## SrCaTa2O6 (P4/mmm), at 8 GPa
r²SCAN results
remark: doubtful
density of states within about 0.2 eV of the Fermi level: 0.224 states/eV per atom